Simulation summary

1. cubic BAs, Cr_B center, M_tot = 3 μ_B at q = 0, M_tot = 4 μ_B at q = -1: HSE06 hybrid DFT (remark: the carrier changes its orbital on the way; such barriers missed their lab check, and real ones can be far lower) Marcus capture barrier (electron capture at charge 0) 0.44 eV, Marcus capture barrier (hole capture at charge -1) 1.40 eV
2. amorphous In-Ga mixed oxide with a molar In-to-Ga ratio of 1:1, O atom (neighbours Ga at 1.82 Å (which has 4 O), Ga at 1.89 Å (4 O), In at 2.18 Å (6 O); 3.84 Å from the defect) at an O vacancy holding one H (charge +1; as H on metal; the missing O was bonded to 1 In and 2 Ga; nearest metals Ga at 1.6 Å, In at 2.2 Å, Ga at 2.8 Å, In at 3.4 Å and Ga at 3.6 Å): r²SCAN ΔSCF (remark: not checked against measurements; a learned potential made the glass; includes a lasting rearrangement of the glass; without the cell's charged background, about 0.2 eV higher per unit of positive charge) core-level O 1s binding-energy shift (relative to its element's mean in the defect-free film) -0.15 eV
3. a Ga dangling bond (backed by three N) with added NH2 near the interface of Al2SiO5 on GaN(0001), 0.8 Å into the GaN from interface 1, the Ga face, (0001), of GaN against Al2SiO5: r2SCAN meta-GGA (remark: one site in one model; the site was built around H, so may be tight; a lower structure may be missing; the passivant also bonds to other atoms; not checked against measurements) binding energy (positive if bound) relative to a free NH2 radical (Fermi level at the VBM of GaN) 0.86 eV
4. alpha-Al2O3 (R-3c, rhombohedral), Ta_i center, charge +2, spin 1/2, about Ci symmetry, nucleus: O with 4 Al at 1.88 to 2.20 Å and 1 Ta at 2.11 Å, 2.11 Å from the atom with the most spin, mean of 2 alike: r²SCAN on HSE06 geometries (remark: this charge is never the stable one; the sign means little, as η is near 1) quadrupole coupling eQVzz/h of ¹⁷O -1.11 MHz
5. amorphous indium gallium zinc oxide with an atomic ratio of In:Ga:Zn = 2:1:3, Zn atom (bonded to 3 O; to 4 O without the defect; 2.57 Å from the defect) at an O vacancy (charge +2; the missing O was bonded to 1 Ga and 3 Zn; nearest metals Zn at 2.2 Å, Ga at 2.2 Å, Zn at 2.2 Å, Zn at 2.6 Å and Ga at 3.2 Å): HSE06 on r²SCAN geometries (remark: such values missed their lab check; a learned potential made the glass; includes a lasting rearrangement of the glass) quadrupole coupling C_Q of ⁶⁷Zn 55.8 MHz
6. alpha-quartz GeO2, Hf_Ge–F_O, charge +1, atom: F with 1 Ge at 1.73 Å, part of the defect: r²SCAN ΔSCF (remark: such values missed their lab check, which had only other elements) core-level F 1s binding-energy shift (relative to F on O's site at charge +1) -2.13 eV, initial-state part of the F 1s shift (relative to F on O's site at charge +1) -2.38 eV, final-state (screening) part of the F 1s shift (relative to F on O's site at charge +1) 0.25 eV
7. (110)-oriented germanium in which every top surface atom carries one H atom, etch step (*Ge)(*GeH)2Ge(OCH3) + H2O(g) → (*Ge)(*GeH)Ge(OCH3)(OH) + *GeH2 (H2O breaking the Ge-Ge chain bond), cell area 1.36 nm²: HSE06-D3(BJ)//r²SCAN+rVV10 (remark: r2SCAN+rVV10 missed its lab check on barriers) activation barrier (from the adsorbed state) 2.19 eV, transition-state energy (relative to the separated reactants) 1.94 eV, reverse barrier 0.89 eV, overall barrier (largest rise from any state to a later one) 2.19 eV
8. amorphous Ga-Zn oxide (Ga:Zn = 1:2), 10 non-hydroxyl O atoms (those within 4 Å of the defect) at interstitial H (charge -1; as a hydroxyl; nearest metals Zn at 2.5 Å, Zn at 2.6 Å, Ga at 2.7 Å, Zn at 2.7 Å and Ga at 2.7 Å): r2SCAN meta-GGA (remark: not checked against measurements; a learned potential made the glass; metals trap two of the electrons, and in HSE06 such forms are almost never as stable as charge +1; includes a lasting rearrangement of the glass; without the cell's charged background, about 0.2 eV higher per unit of positive charge) mean initial-state O 1s binding-energy shift (relative to the same atoms without the defect) -0.11 eV
9. SiO2 on Si(001), O atom (bonded to 2 Si at 1.60 to 1.67 Å with an angle of 156°; 3.5 Å from the defect's centre; 0.4 Å into the amorphous SiO2 from the interface) at a Si dangling bond (backed by three Si) (charge -1; 0.5 Å into the Si from the interface) in a stack: r²SCAN ΔSCF on HSE06 geometries (remark: atoms' shifts narrowly missed their lab check; one small model of the interface) core-level O 1s binding-energy shift (relative to the same atom without the defect) -0.58 eV
10. SiH3SiH2SiH2 adsorbed on Si-terminated PtSi(011) (axes b < a < c) precovered with 3.8 CH3 per nm², supercell area of 1.58 nm²: r²SCAN+rVV10//rev-vdW-DF2 (remark: the same calculation in rev-vdW-DF2 missed its lab check on clean surfaces) formation energy (against SiH4(g) and H2(g)) -1.18 eV, change in adsorption energy from the clean surface (positive if weaker) 0.02 eV
11. amorphous In-Zn oxide (In:Zn = 1:2), In atom (with a share of the trapped electrons; neighbours O at 2.13, 2.18, 2.26 and 2.29 Å; nearest metal In at 3.02 Å; 2.2 Å from the defect) at an O vacancy holding one H (charge -1; as H on metal; the missing O was bonded to 3 In and 1 Zn; nearest metals In at 2.2 Å, In at 2.2 Å, Zn at 2.3 Å, In at 2.3 Å and In at 3.1 Å): r2SCAN meta-GGA (remark: a learned potential made the glass; it may ionize in a larger cell; metals trap two of the electrons, and in HSE06 such forms are almost never as stable as charge +1) gain of s electrons in the atom's sphere (relative to the same atom without the defect) 0.14
12. a shorted capacitor of tetragonal (P42/nmc) Hf0.5Zr0.5O2 (100) between O-ended RuO2(100) electrodes, 8 cation planes thick, ordered alloy, clamped to the polar phase's lattice, pseudocubic indices, fourfold axis in the plane along the polar phase's long axis, rutile RuO2 strained to fit the film, abrupt single-domain model: spin-polarized r²SCAN+rVV10 on geometries relaxed without spin (remark: the same calculation in HSE06 missed its lab check; an electrode reconstructed) electron barrier (mean of both interfaces) 2.83 eV, hole barrier (mean of both interfaces) 1.96 eV
13. addition channel of the gas-phase RuOF4 + SiH4 reaction leading to RuH(SiH3O)F4: ωB97X-D3(BJ) (remark: spin-contaminated; a species has a lower, rearranged form) Si-H distance (broken bond, in the product) 4.93 Å, Si-H Mayer bond order (broken bond, in the product) 0.00, Ru-H distance (new bond in the product) 1.54 Å, Ru-H Mayer bond order (new bond in the product) 0.92, Si-O distance (new bond in the product) 1.69 Å, Si-O Mayer bond order (new bond in the product) 0.99
14. a shorted capacitor of tetragonal (P4mm) BaTiO3 (001) between Pt(001) electrodes, 17 cation planes thick, ending in BaO, fcc Pt strained to fit the film, abrupt single-domain model, with Sr in place of all the outermost cations at its top interface, polarized toward the top interface: r²SCAN+rVV10 (remark: not checked against measurements) shift of the top interface's electron barrier from the stoichiometric interface's -0.49 eV
15. cubic SiC (F-43m, cubic), substitutional Ge on the Si site at the Si core of a Lomer dislocation, Burgers vector 1/2⟨110⟩, line along ⟨110⟩, glide plane (001), core structure: 5/7 ring, one defect per 12.3 Å of line: dielectric-dependent r²SCAN hybrid on r²SCAN geometries (remark: the same calculation in r2SCAN missed its lab check in Si; the crystal between the cell's cores is strongly sheared) binding energy to the dislocation (positive if they attract, charge 0) 0.44 eV
16. oxidation of the Ge–H bond in the SiGe cluster model Ge(SiH3)2(OH)–H by HO2⁻ in water, pathway other than the lowest located, oxidation via two or more elementary steps, 3 additional waters treated explicitly, 1 molar etchant: PBE0-D3(BJ)/SMD//B3LYP-D4 (remark: this method missed its lab check; rough, as a constrained structure stands in for a saddle; ωB97M-V's barriers for Ge and SiGe are far above those from measured etch rates) Gibbs energy barrier at 25 °C (largest rise from the reactants or any minimum reached first) 106.7 kJ/mol
17. amorphous indium gallium zinc oxide with an atomic ratio of In:Ga:Zn = 2:3:1, O atom (bonded to 2 In and 1 Zn; 3.78 Å from the defect) at interstitial H (charge -1; as a hydroxyl; nearest metals Zn at 2.3 Å, Ga at 2.5 Å, In at 2.7 Å, In at 3.0 Å and Ga at 3.1 Å): LAK on r²SCAN geometries (remark: such values missed their lab check; a learned potential made the glass; it may ionize in a larger cell; metals trap two of the electrons, and in HSE06 such forms are almost never as stable as charge +1; includes a lasting rearrangement of the glass) quadrupole coupling C_Q of ¹⁷O 4.16 MHz
18. a shorted capacitor of polar (Pca21) Hf0.5Zr0.5O2 (001) between C-ended TiC(111) electrodes, 8 cation planes thick, ordered alloy, rock-salt TiC strained to fit the film, single domain, polarization counted from cubic fluorite: r²SCAN+rVV10 (remark: not checked against measurements; an electrode reconstructed; an interface reacted) out-of-plane electric field in the film (negative if it opposes the polarization) 2.8 MV/cm
19. amorphous In-Zn mixed oxide with a molar In-to-Zn ratio of 2:1, O atom (bonded to 3 In and 1 Zn; 3.29 Å from the defect) at an O vacancy holding two H (charge +2; as one H on metal and a hydroxyl; the missing O was bonded to 4 In; nearest metals In at 1.9 Å, In at 2.0 Å, In at 2.4 Å, In at 2.6 Å and In at 3.3 Å): HSE06 on r²SCAN geometries (remark: such values missed their lab check; a learned potential made the glass; includes a lasting rearrangement of the glass) quadrupole coupling C_Q of ¹⁷O 3.08 MHz
20. added Ta atom in a-MoN, initially placed in the largest voids and relaxed, averaged over sites: PBEsol on r²SCAN geometries (remark: the same calculation in r2SCAN missed its lab check; a learned potential made the glass; some hops end in hardly any well; an estimate, as the glass settled further at some sites; other atoms move most in some hops; single hops understate the barrier to diffusion) solution energy at the easiest hop's saddle (against bulk Ta) 0.28 eV
21. regular network Hf-O bond near the interface of a-SiO2 with an a-HfO2 overlayer, 2.1 Å into the amorphous HfO2 from interface 1, total charge 0, reaction: among the atoms of Hf-O + NH3, a step that breaks Hf-O, Hf-O, Hf-O, Hf-O, Hf-O, Hf-O, Hf-O and N-H and forms Hf-O, Hf-N, Hf-O and O-H: HISS (remark: one path at one site in one model; a more direct path may be much lower; an end point may not be fully relaxed; the climb out of an intermediate well exceeds this barrier; more than one step, with one saddle converged; not checked against measurements) reverse barrier 0.06 eV
22. surface reaction MoCl5(ads) + Si(ads) → MoCl4(ads) + SiCl(ads) on Mo(321) bearing 5.4 preadsorbed Si per nm², supercell area of 1.11 nm²: RPBE//rev-vdW-DF2 (remark: the clean surface was searched harder than the layer; the clean surface's value is doubtful; the top lies below the separated reactants or products) energy of the transition state less that on the clean surface, both relative to the gas 1.34 eV
23. hydroxylated beta-Ga2O3 (010) surface with 5.8 terminal and 5.8 bridging OH groups per square nanometre, reaction O-Sn(iPr)(NMe2)2* + H2O → O-Sn(iPr)(NMe2)(OH)* + HNMe2 (co-reactant's ligand exchange; following O-H* + Sn(iPr)(NMe2)3 → O-Sn(iPr)(NMe2)2* + HNMe2; the grafted Sn is bonded to one O and two OH of the surface), 1.37 nm² supercell: rev-vdW-DF2//r²SCAN+rVV10 (remark: r2SCAN+rVV10 missed its lab check on barriers; a barrierless path may exist; a higher saddle may lie on the way; the barrier may be largely the molecule's release from another site; the reference surface relaxed to a lower form) activation barrier (from the adsorbed state) 0.66 eV, transition-state energy (relative to the separated reactants) -0.25 eV, reverse barrier (from the adsorbed products) 0.34 eV
24. reaction Co(acac)2(g) + 4 SiH3Cl(g) → CoSi2(s) + 3/2 CH3CCC(CH3)O(g) + 2 SiCl2(g) + 5/2 CO(g) + 17/2 H2(g), acac: acetylacetonate: r²SCAN+rVV10//rev-vdW-DF2 (remark: this method missed its lab check, putting depositions too far uphill) electronic reaction energy 9.46 eV, reaction free energy with each gas at 1 bar (200 °C) 2.05 eV, reaction free energy with each gas at 1 bar (300 °C) 0.73 eV, reaction free energy with each gas at 1 bar (400 °C) -0.60 eV